Calculated properties

| compound | system | method | remark | activation energy relative to the separately adsorbed reactants [eV] |
|---|---|---|---|---|
| reaction MoF5* + Zn* → MoF4* + ZnF* on the Mo(110) surface | - | optB88-vdW//rev-vdW-DF2 | the same calculation in rev-vdW-DF2 missed its lab check; only an estimate, as no saddle converged | 0.33 |
| surface reaction of acac ligands with adsorbed H2O to adsorbed Hacac and OH on Ir(111) | Hacac: acetylacetone (enol), acac: acetylacetonate | optB88-vdW//rev-vdW-DF2 | the same calculation in rev-vdW-DF2 missed its lab check; the top lies below the separated reactants or products | 0.17 |